formula  symmetry  system  theory  remark  result
MgZr2Pt2  P4/mbm, tetragonal  neutral interstitial H (H_i), cell size N_atoms = 30  hybrid DFT (HSE06)  -  density of states within about 0.4 eV of the Fermi level 0.498 states/eV per atom
(100)-oriented MgYAl4 surface  Immm, orthorhombic  thickness t = 4.5 Å  MS-B86bl  doubtful: it includes the strain energy of another functional's geometry  surface energy 1.08 J/m²